gaseous ScCp2H, name: bis(cyclopentadienyl)hydridoscandium | B2GP-PLYP-D3(BJ)//ωB97X-D3(BJ) (remark: not checked against measurements) | vertical IP 8.38 eV | adiabatic ionization energy (AIE) including structural rearrangement of the cation 7.02 eV | EA (adiabatic) 0.18 eV | anion vertical electron detachment energy (VEDE) 0.22 eV
gaseous YCl3(py), name: trichloro(pyridine)yttrium | ωB97M-V//ωB97X-D3(BJ) (remark: not checked against measurements) | vertical IP 10.67 eV | ionization energy (adiabatic) 9.62 eV | vertical EA 0.88 eV | EA (adiabatic) 1.44 eV | anion vertical electron detachment energy (VEDE) 1.80 eV
gaseous TaCl4Br, name: bromotetrachlorotantalum | CCSD(T)//ωB97X-D3(BJ) (remark: not checked against measurements) | vertical IP 10.80 eV | ionization energy (adiabatic) 9.85 eV | vertical EA 2.35 eV | EA (adiabatic) 2.63 eV | anion vertical electron detachment energy (VEDE) 2.82 eV
gaseous AlMe2(Me-amd), name: (N,N'-dimethylacetamidinato)dimethylaluminium | CCSD(T)//ωB97X-D3(BJ) (remark: not checked against measurements) | vertical IP 8.11 eV | ionization energy (adiabatic) 7.78 eV
gaseous InCl3(NHMe2), name: trichloro(dimethylamine)indium | CCSD(T)//ωB97X-D3(BJ) (remark: not checked against measurements) | vertical IP 11.05 eV | first adiabatic ionization energy (cation fragmented but still loosely held together) 9.35 eV | EA (adiabatic) 1.32 eV | anion vertical electron detachment energy (VEDE) 2.62 eV
gaseous MnCp(CO)(CNMe), name: carbonyl(cyclopentadienyl)(methyl isocyanide)manganese | ωB97M-V//ωB97X-D3(BJ) (remark: not checked against measurements; a ground state's spin is unsure) | vertical IP 5.94 eV | ionization energy (adiabatic) 5.57 eV
gaseous SnMe3Et, name: ethyltrimethyltin | CCSD(T)//ωB97X-D3(BJ) (remark: not checked against measurements) | vertical IP 9.24 eV | ionization energy (adiabatic) 8.24 eV
gaseous WCl5(thf), name: pentachloro(tetrahydrofuran)tungsten | B2GP-PLYP-D3(BJ)//ωB97X-D3(BJ) (remark: not checked against measurements) | vertical IP 7.72 eV | ionization energy (adiabatic) 7.63 eV | vertical EA 2.70 eV | EA (adiabatic) 2.95 eV | anion vertical electron detachment energy (VEDE) 3.13 eV
gaseous Ti(OMe)4(NHMe2), name: (dimethylamine)tetramethoxotitanium | PBE0-D3(BJ)//ωB97X-D3(BJ) (remark: not checked against measurements) | vertical IP 8.68 eV | EA (adiabatic) 0.31 eV | anion vertical electron detachment energy (VEDE) 0.94 eV
gaseous LaH(OEt)2, name: diethoxohydridolanthanum | PBE0-D3(BJ)//ωB97X-D3(BJ) (remark: not checked against measurements) | vertical IP 7.94 eV | adiabatic ionization energy (AIE) including structural rearrangement of the cation 6.69 eV | vertical EA 0.53 eV | EA (adiabatic) 0.58 eV | anion vertical electron detachment energy (VEDE) 0.69 eV
gaseous NbF5(NCMe), name: (acetonitrile)pentafluoroniobium | r2SCAN-D4//ωB97X-D3(BJ) (remark: not checked against measurements) | vertical IP 12.19 eV | adiabatic ionization energy (AIE) including structural rearrangement of the cation 11.38 eV | vertical EA 0.57 eV | anion VDE (anion is a weakly bound complex of fragments) 2.65 eV
gaseous BMe2(dmae), name: (2-dimethylaminoethoxy)dimethylborane | r2SCAN-D4//ωB97X-D3(BJ) (remark: not checked against measurements) | vertical IP 8.12 eV | first adiabatic ionization energy (cation fragmented but still loosely held together) 7.47 eV
gaseous PCl2(hmds), name: (bis(trimethylsilyl)amino)dichlorophosphine | r2SCAN-D4//ωB97X-D3(BJ) (remark: not checked against measurements) | vertical IP 8.59 eV | ionization energy (adiabatic) 7.86 eV | EA (adiabatic) 1.30 eV | anion vertical electron detachment energy (VEDE) 3.27 eV
gaseous Si(SiMe3)F3, name: trifluoro(trimethylsilyl)silane | CCSD(T)//ωB97X-D3(BJ) | vertical IP 10.65 eV | ionization energy (adiabatic) 9.52 eV
gaseous RhF6, name: rhodium hexafluoride | r2SCAN-D4//ωB97X-D3(BJ) (remark: not checked against measurements; this method's vertical and adiabatic electronic energies are in an impossible order, so at least one is poor) | vertical IP 13.48 eV | first adiabatic ionization energy (cation fragmented but still loosely held together) 14.72 eV
gaseous Fe(acac)3, name: tris(acetylacetonato)iron | ωB97M-V//ωB97X-D3(BJ) (remark: not checked against measurements; spin-contaminated) | vertical IP 8.09 eV